Simulation summary

compound  space group  case  theory  remark  transition level above valence band (0/-1) [eV]
alpha-quartz SiO2  P3221  Sn on Si's site next to interstitial H, in its lowest form at each charge  DD-r2SCAN  not checked against measurements  6.24